DFT results

Crystal, Space group, Theory, Result
BaScIn2 intermetallic, #123, r2SCAN, density of states within about 0.2 eV of the Fermi level 0.718 states/eV per atom; mean Fermi velocity 4.255 10⁵ m/s
zirconium molybdenum vanadium nitride ZrMo4VN6, #146, PET-OMat-S (machine-learned potential), bulk modulus 305 GPa
SiSe, #36, rev-vdW-DF2, volume 24.5 Å³/atom
tantalum nickel phosphide TaNiP, #187, PBEsol, energy of formation -0.79 eV/atom